DFT results

formula; space group; system; method; remark; net magnetic moment μ [μ_B/atom]
Zr2VAl3; R-3m; +2.4% uniaxial strain along [0001]; MS2; -; 0.3
Co3Ga; Fm-3m, cubic; -; optB86b-vdW; doubtful: the run may have ended in a false, metastable or unconverged electronic or spin state; 0.1
Ti2MoNi; Fm-3m, cubic; lattice fixed to that of Ti2MoAl; v2-sregTM; -; 0.0
PrSF; P4/nmm; -; DFT-r2SCAN; -; 0.7
Au2NiIn; I4/mmm, tetragonal; lattice fixed to that of Au2AgIn; rMS-RPBEl; -; 0.0
NbVCo10; C2/m; -; r2SCAN+rVV10; doubtful; 1.1
Sc2FeRu; P4/mmm, tetragonal; -; WC; -; 0.3
Au2CrO2; P-3m1; -0.5% biaxial strain in the (0001) plane; DFT-r2SCAN; doubtful: the k-mesh, or the interpolation on it, may be too coarse; 0.5